First-principles data

compound  case  theory  remark  result
non-crystalline SiO2 with 4.1 surface OH groups per square nanometer  reaction RuCpEt(CO)2 → Ru(C5H5)Et(CO)* + CO (RuCpEt(CO)2 = dicarbonyl(cyclopentadienyl)(ethyl)ruthenium) at a full inhibitor layer of bis(dimethylamino)dimethylsilane (bound by SiMe2(NMe2)2 + H* → SiC4H12N* + C2H7N; 2.1 per nm²), 1.45 nm² cell  ωB97M-V//r2SCAN+rVV10  not checked against measurements; from a constrained structure, not a true saddle; one patch of a glass that a learned potential made; the slab has a lower form  ETS relative to the separated reactants 1.61 eV; activation energy from the adsorbed state 2.44 eV; shift of the transition-state energy by the inhibitor, inhibited less uninhibited surface, each at its best site 0.50 eV
bare cubic TaN(100), distorted  reaction Ru(dmbd)(CO)3 → C9H9O3Ru* + H* (by C-H scission, on the surface's metal atoms; Ru(dmbd)(CO)3 = tricarbonyl(2,3-dimethylbutadiene)ruthenium), 1.54 nm² cell  RPBE//r2SCAN+rVV10  r2SCAN+rVV10 missed its lab check on barriers; a structure isn't fully relaxed; its electronic state is in doubt; other bonds change too; the ideal slab's distortion is peculiar to this cell  ETS relative to the separated reactants 0.48 eV
wurtzite CoO(0001) with 5.7 bridging OH per nm² (a model of cobalt's native oxide)  reaction O-H* + MoO2Cl2 → O-MoO2Cl* + HCl at a full inhibitor layer of acetylacetone (enol) (bound by Hacac + OH* → C5H7O2* + H2O; 2.8 per nm²), less one molecule per cell,, 1.40 nm² cell  HSE06-D3(BJ)//r2SCAN+rVV10  not checked against measurements; from a constrained structure, not a true saddle; other bonds change too; the true top may be higher  ETS relative to the separated reactants -2.21 eV; shift of the transition-state energy by the inhibitor, inhibited less uninhibited surface, each at its best site -0.68 eV
clean tungsten (110) surface  reaction Hf(NMe2)4 → Hf(NMe2)3* + NMe2* (Hf(NMe2)4 = tetrakis(dimethylamido)hafnium) at a full inhibitor layer of imidazole (bound by imidazole → C3H3N2* + ½ H2; 6.1 per nm²), less one molecule per cell,, 1.48 nm² cell  optB88-vdW//r2SCAN+rVV10  not checked against measurements; the inhibitors move aside, over an unknown barrier  ETS relative to the separated reactants 1.90 eV; activation energy from the adsorbed state 3.18 eV; shift of the transition-state energy by the inhibitor, inhibited less uninhibited surface, each at its best site 4.86 eV; reaction energy to the adsorbed products, relative to the separated reactants 1.52 eV
non-crystalline HfO2 with 6.7 surface OH groups per square nanometer  reaction [C6H6N]* + GaMe3 → Me* + [C6H6N]GaMe2 (GaMe3 = trimethylgallium) at a full inhibitor layer of aniline (bound by aniline + OH* → C6H6N* + H2O; 4.2 per nm²), less one molecule per cell,, 1.19 nm² cell  HSE06-D3(BJ)//r2SCAN+rVV10  not checked against measurements; from a constrained structure, not a true saddle; one patch of a glass that a learned potential made; the products lie above the transition state  ETS relative to the separated reactants 0.56 eV
bare TiN(100)  reaction MoO2Cl2 → MoO2Cl2* (between the inhibitors) at a full inhibitor layer of 2,2,6,6-tetramethyl-3,5-heptanedione (enol) (bound by Hthd → C11H19O2* + ½ H2; 1.7 per nm²), 1.78 nm² cell  r2SCAN+rVV10  not checked against measurements; its electronic state is in doubt; the top may be a constrained point on the way into the layer  ETS relative to the separated reactants -1.32 eV
clean cobalt (0001) surface  reaction Ru(tmm)(CO)3 → C7H5O3Ru* + H* (by C-H scission; Ru(tmm)(CO)3 = tricarbonyl(trimethylenemethane)ruthenium) at a full inhibitor layer of trimethoxy(propyl)silane (bound by Si(nPr)(OMe)3 → SiC6H15O3* + ½ H2; 1.4 per nm²), 1.47 nm² cell  optB88-vdW//r2SCAN+rVV10  not checked against measurements; the inhibitors move aside, over an unknown barrier; the top may be a constrained point on the way into the layer  ETS relative to the separated reactants 0.06 eV; shift of the transition-state energy by the inhibitor, inhibited less uninhibited surface, each at its best site 2.02 eV
clean platinum (111) surface  reaction Hf(NMe2)4 → Hf(NMe2)3* + NMe2* (Hf(NMe2)4 = tetrakis(dimethylamido)hafnium) at a full inhibitor layer of acetic acid (bound by AcOH → C2H3O2* + ½ H2; 7.2 per nm²), 1.67 nm² cell  rev-vdW-DF2//r2SCAN+rVV10  not checked against measurements; a surface atom is drawn up, over an unknown barrier; from a constrained structure, not a true saddle; the inhibitors move aside, over an unknown barrier  ETS relative to the separated reactants 2.02 eV; activation energy from the adsorbed state 2.48 eV; shift of the transition-state energy by the inhibitor, inhibited less uninhibited surface, each at its best site 4.58 eV
bare Ru(0001)  reaction Ru(tmm)(CO)3 → Ru(tmm)(CO)2* + CO* (Ru(tmm)(CO)3 = tricarbonyl(trimethylenemethane)ruthenium) at a full inhibitor layer of diethyl disulfide (bound by Et2S2 → 2 C2H5S*; 2.5 per nm²), less one molecule per cell,, 1.57 nm² cell  r2SCAN+rVV10  not checked against measurements; from a constrained structure, not a true saddle; the inhibitors move aside, over an unknown barrier  ETS relative to the separated reactants -3.34 eV; shift of the transition-state energy by the inhibitor, inhibited less uninhibited surface, each at its best site 0.60 eV
non-crystalline RuO2 skin on Ru(0001) carrying 3.8 OH groups per nm² (native oxide of ruthenium, modelled)  reaction [C4H9S]* + Hf(NMe2)4 → NMe2* + [C4H9S]Hf(NMe2)3 (Hf(NMe2)4 = tetrakis(dimethylamido)hafnium) at a full inhibitor layer of butanethiol (bound by BuSH + OH* → C4H9S* + H2O; 3.8 per nm²), 1.57 nm² cell  rev-vdW-DF2//r2SCAN+rVV10  not checked against measurements; from a constrained structure, not a true saddle; its electronic state is in doubt; one patch of a glass that a learned potential made  ETS relative to the separated reactants 0.95 eV; activation energy from the adsorbed state 1.69 eV
clean rhodium (111) surface  reaction MoO2Cl2 → MoO2Cl* + Cl* at a full inhibitor layer of butanethiol (bound by BuSH → C4H9S* + ½ H2; 7.0 per nm²), 0.99 nm² cell  r2SCAN+rVV10  not checked against measurements; an inhibitor lifts off the surface, over an unknown barrier; an unconfirmed saddle; includes a rearrangement of the surface; r2SCAN+rVV10's magnetism here may be an artefact; the inhibitors move aside, over an unknown barrier  ETS relative to the separated reactants 1.21 eV; activation energy from the adsorbed state 1.75 eV
clean iridium (111) surface  reaction MoO2Cl2 → MoO2Cl* + Cl* at a full inhibitor layer of aniline (bound by aniline → aniline*; 1.3 per nm²), less one molecule per cell,, 1.59 nm² cell  optB88-vdW//r2SCAN+rVV10  not checked against measurements; an unconfirmed saddle  ETS relative to the separated reactants -1.62 eV; activation energy from the adsorbed state 0.47 eV; shift of the transition-state energy by the inhibitor, inhibited less uninhibited surface, each at its best site 0.19 eV
bare Cu(111)  reaction Ru(tmm)(CO)3 → Ru(tmm)(CO)2* + CO* (Ru(tmm)(CO)3 = tricarbonyl(trimethylenemethane)ruthenium) at a full inhibitor layer of octylphosphonic acid (bound by OctPO3H2 → PC8H18O3* + ½ H2; 5.4 per nm²), 1.48 nm² cell  r2SCAN+rVV10  not checked against measurements; a surface atom is drawn up, over an unknown barrier; from a constrained structure, not a true saddle; the inhibitors move aside, over an unknown barrier  ETS relative to the separated reactants 6.24 eV; activation energy from the adsorbed state 6.57 eV; shift of the transition-state energy by the inhibitor, inhibited less uninhibited surface, each at its best site 6.86 eV
non-crystalline Al2O3 with 7.2 surface OH groups per square nanometer  reaction [C6H6N]* + GaCl3 → Cl* + [C6H6N]GaCl2 at a full inhibitor layer of aniline (bound by aniline + OH* → C6H6N* + H2O; 4.5 per nm²), 1.11 nm² cell  ωB97M-V//r2SCAN+rVV10  not checked against measurements; an unconfirmed saddle; one patch of a glass that a learned potential made; the slab has a lower form  ETS relative to the separated reactants 0.89 eV; activation energy from the adsorbed state 1.46 eV
hydroxylated m-ZrO2(-111) surface (4.5 bridging OH/nm²)  reaction O-H* + Zr(NMe2)4 → O-Zr(NMe2)3* + HNMe2 (Zr(NMe2)4 = tetrakis(dimethylamido)zirconium) at a full inhibitor layer of acetylacetone (enol) (bound by Hacac + OH* → C5H7O2* + H2O; 3.0 per nm²), 1.33 nm² cell  optB88-vdW//r2SCAN+rVV10  not checked against measurements; the inhibitors move aside, over an unknown barrier  ETS relative to the separated reactants 1.83 eV; activation energy from the adsorbed state 2.67 eV; shift of the transition-state energy by the inhibitor, inhibited less uninhibited surface, each at its best site 4.17 eV; reaction energy to the adsorbed products, relative to the separated reactants 1.81 eV; ΔEr for non-interacting reactants going to non-interacting products 0.88 eV
hydroxylated (0001) surface of hexagonal La2O3 with 10.0 OH groups per nm²  reaction MoCl5 → MoCl4* + Cl* at a full inhibitor layer of aniline (bound by aniline + OH* → C6H6N* + H2O; 3.3 per nm²), less one molecule per cell,, 1.20 nm² cell  optB88-vdW//r2SCAN+rVV10  not checked against measurements; a surface atom is drawn up, over an unknown barrier; from a constrained structure, not a true saddle; other bonds change too; the slab has a lower form; the surface has many forms, and lower ones may exist  ETS relative to the separated reactants -2.81 eV; shift of the transition-state energy by the inhibitor, inhibited less uninhibited surface, each at its best site 1.08 eV
Ge(100)-2×1:H, with a single H on every dimer atom  reaction Ge-H* + AsH3 → Ge-AsH2* + H2, 1.28 nm² cell  ωB97M-V//r2SCAN+rVV10 with a CCSD(T) cluster correction  r2SCAN+rVV10 missed its lab check on barriers; a lower path may exist  ETS relative to the separated reactants 2.01 eV
bare NiAl(110)  reaction Ru(dmbd)(CO)3 → Ru(dmbd)(CO)2* + CO* (Ru(dmbd)(CO)3 = tricarbonyl(2,3-dimethylbutadiene)ruthenium), 0.92 nm² cell  RPBE//r2SCAN+rVV10  r2SCAN+rVV10 missed its lab check on barriers; a higher saddle may lie on the way  ETS relative to the separated reactants 0.86 eV
bare C54-TiSi2(001)  reaction Hf(MeCp)2Me2 → Hf(MeCp)2Me* + Me* (Hf(MeCp)2Me2 = dimethylbis(methylcyclopentadienyl)hafnium), 1.57 nm² cell  r2SCAN+rVV10  this method missed its lab check on barriers; the saddle may be that of another motion; the slab has a lower form  ETS relative to the separated reactants -1.18 eV
clean (111) face of CoSi2 exposing a Si-Co-Si triple layer  reaction MoCl5 → MoCl4* + Cl* at a full inhibitor layer of aniline (bound by aniline → C6H6N* + H*; 3.6 per nm²), less one molecule per cell,, 1.10 nm² cell  r2SCAN+rVV10  not checked against measurements; from a constrained structure, not a true saddle  ETS relative to the separated reactants -1.89 eV; activation energy from the adsorbed state 0.64 eV; shift of the transition-state energy by the inhibitor, inhibited less uninhibited surface, each at its best site 1.37 eV
Si(100)-(2×1) surface with one NH2 and one H per dimer and all NH2 groups aligned on one side of the row  reaction N-H* + Hf(MeCp)2Me(OMe) → N-Hf(MeCp)2(OMe)* + CH4 (Hf(MeCp)2Me(OMe) = methoxo(methyl)bis(methylcyclopentadienyl)hafnium), 1.18 nm² cell  ωB97M-V//r2SCAN+rVV10  r2SCAN+rVV10 missed its lab check on barriers  ETS relative to the separated reactants 0.29 eV
amorphous Si3N4 with 4.3 NH2 and 4.3 NH per nm²  reaction N-H* + Ni(dmap)2 → N-Ni(dmap)* + Hdmap (Ni(dmap)2 = bis(1-dimethylamino-2-propoxo)nickel), 2.33 nm² cell  HSE06-D3(BJ)//r2SCAN+rVV10  r2SCAN+rVV10 missed its lab check on barriers; a structure isn't fully relaxed; its edge-sharing tetrahedra may be unusually reactive; its electronic state is in doubt; one patch of a glass that a learned potential made; the slab has a lower form  ETS relative to the separated reactants -0.25 eV
bare Mo(110)  reaction Ru(cymene)(chd) → Ru(chd)* + cymene* (Ru(cymene)(chd) = (1,3-cyclohexadiene)(p-cymene)ruthenium), 1.12 nm² cell  RPBE//r2SCAN+rVV10  r2SCAN+rVV10 missed its lab check on barriers; a higher saddle may lie on the way; crowded by its periodic images  ETS relative to the separated reactants -0.09 eV